First-principles data

Formula; System; Method; Remark; IR intensity per cell with the field normal to the surface [km/mol]
(0001) face of beta-Si₃N₄ carrying 6.0 NH₂ sites and 6.0 NH sites per nm²; "band of the antisymmetric Mo-F stretch of F bonded to Mo (mixed with the wag of NH2 bonded to Si; motion of the slab's own bonds; 5 modes per cell) at the reacting site before the step N-MoF5* + N2H4 → N-MoF4(NHNH2)* + HF (earlier: MoF6 binds at N-H and loses F as HF; one surface proton had also moved), cell covering 1.5 square nanometres"; rev-vdW-DF2; "not checked against measurements; less sure, as it couples to atoms that were held"; 51
amorphous SiO₂ with 4.1 OH/nm²; band of the symmetric C-H stretch of CH3 bonded to C (2 modes per cell) at the reacting site after the step O-H* + Hf(NEtMe)4 → O-Hf(NEtMe)3* + HNEtMe, cell covering 1.5 square nanometres; r2SCAN+rVV10; "not checked against measurements; one small patch, and a learned potential made the glass; the product may have lower forms"; 6.2